Calculated properties

PBEsol gives KYTi2O6 (space group Amm2) a volume of 12 Å³ per atom.
Stillinger-Weber (force field) predicts that HgZn4Se4Te (space group Imm2) (+2.4% biaxial strain in the (001) plane, other dimensions held) has an energy relative to the unstrained cell of 13.43 meV/atom and a mean in-plane stress, positive in tension of 3.390 GPa.
PET-OMAD-S (machine-learned potential) gives monoclinic Hf3C2N (space group C2/m) (ε_biax = +2.25% in the (010) plane) a volume of 12 Å³ per atom.
GFN1-xTB (tight binding) gives a sheet of MoS2 (under an in-plane biaxial strain of -0.8%) an energy relative to the unstrained cell of 1.357 meV/atom and a mean in-plane stress, positive in tension of -0.891 N/m.
PBEsol predicts that a sheet of ZrSnS2Se2 (remark: without LO-TO splitting) has a highest zone-center phonon frequency of 318 cm⁻¹.
Experiment gives unstrained TiO2 (rutile, P42/mnm) a shear modulus of 112.44 GPa (single crystal, 298 K, Hill average from single-crystal constants, ultrasonic pulse), a Young's modulus of 293 GPa, a C11 of 270 GPa (single crystal), a C12 of 177.96 GPa (single crystal, 298 K), a C13 of 149.6 GPa (single crystal, 298 K, adiabatic) and a C33 of 480 GPa (298 K). PET-OMAD-S+D3(BJ) (machine-learned potential) gives tetragonal TiO2 (space group P4_2/mnm) (fixed SnO2 cell) a shear modulus (Hill average) of 78.81 GPa, a Young's modulus (Hill average) of 186.9 GPa, an elastic constant C11 of 145.7 GPa, an elastic constant C12 of 39.86 GPa, an elastic constant C13 of 83.81 GPa and an elastic constant C33 of 245.6 GPa.
HSE06@PBE predicts that tetragonal Ba2ZrPbO6 (space group P4/mmm) (P4/mmm ordering, 33% unlike pairs) has a calculated band gap of 1.3 eV.
PBEsol gives CoCu (space group P63/mmc) (+1.5% biaxial strain in the (0001) plane) a strain normal to the (0001) plane of -0.919 %.
PW91 gives rhombohedral Sn4GeSeTe4 (space group R3m) a formation energy of -0.3 eV per atom.
r2SCAN+rVV10 gives Ni3SO6 (space group R3) (+1.5% biaxial strain in the (0001) plane) (remark: not the ground state) a calculated band gap of 1.7 eV.
PET-MAD-S 1.6 (machine-learned potential) gives rhombohedral ordered Zr0.4Ti0.6N (space group R-3m) (ε_biax = +0.5% in the (0001) plane) a volume of 11 Å³ per atom.
PBEsol gives tetragonal LiAg2Sn (space group P4_2/mmc) a density of states within about 0.4 eV of the Fermi level of 0.243 states/eV per atom, a highest zone-centre vibration of the computed cell of 382.2 cm⁻¹ and an energy relative to the Fm-3m order of 91.70 meV/atom.
r2SCAN+rVV10 predicts that chalcopyrite ZnSiSb2 has a calculated band gap of 0.7 eV.
PBEsol predicts that orthorhombic ordered Ge0.5Si0.5O2 (space group Cmmm) has a formation energy of -2.3 eV per atom.
PET-OMat-S+D3(BJ) (machine-learned potential) predicts that HLuO2 (space group Pa-3) has a shear modulus (Hill average) of 65.36 GPa, a Young's modulus (Hill average) of 172.9 GPa, an elastic constant C11 of 236.7 GPa, an elastic constant C12 of 125.7 GPa, an elastic constant C44 of 72.94 GPa and a Poisson's ratio (Hill average) of 0.323.
PBEsol predicts that NiPtCu (space group P3m1) has a formation energy of 0.0 eV per atom.